Simulation summary

* Al2GaNi4Y (11-20) surface [R-3m], slab thickness = 8.0 Å: hybrid DFT (HSE06) (remark: doubtful: it includes the strain energy of another functional's geometry) surface formation energy 1.65 J/m2
* ZrRuPdGa [I-4m2], (100) surface, 6.3 Å film: HSEsol (remark: doubtful: it includes the strain energy of another functional's geometry) surface formation energy 2.26 J/m2